indium gallium oxide (amorphous, 1 In per 2 Ga), O atom (bonded to 2 In and 1 Ga at 1.82 to 2.17 Å), no defects, quench #5
functional: r²SCAN with semicore states
remark: such values missed their lab check; a learned potential made the glass
quadrupole coupling C_Q of ¹⁷O: 5.46 MHz